Zr4GeSb7 [Pm] | DFT (r2SCAN) | DOS at the Fermi level (SOC included) 0.26 per eV per atom
ordered Mn2In0.5Al0.5C [P-6m2] | DFT (r2SCAN) | volume per atom 12.1 Å³/atom
ordered Ca3BiAs0.5P0.5 [P21/c] | r²SCAN+rVV10 | mean Bader atomic volume of calcium 16.4 Å³ | mean Bader atomic volume of bismuth 65.0 Å³ | mean Bader atomic volume of arsenic 45.3 Å³ | mean Bader atomic volume of phosphorus 42.5 Å³
HgRuCl6 [C2/m] | r²SCAN+rVV10 | hole effective mass along [101] 0.57 m0 | m*_h,b 31 m0
Ir2ZrSn [P63/mmc], 119Sn nuclear gamma resonance (NGR) spectrum | DFT (r2SCAN) | isomeric shift of Sn referred to CaSnO3 or SnO2 1.37 mm/s | Sn quadrupole splitting -1.13 mm/s | EFG V_zz (Sn) 13.6 ×10²¹ V/m² | EFG asymmetry (Sn) 0.00
Tl2SnTeO6 [P-31c] | hybrid DFT (HSE06) | calculated E_g 2.98 eV
PaHSBr [R3m] | r²SCAN+rVV10 | Pa local moment 0.72 μB
Ta4Nb4Pt [I4/mmm] | DFT (r2SCAN) | DOS at the Fermi level (SOC included) 0.74 per eV per atom | cohesion energy calculated with SO coupling 6.97 eV/atom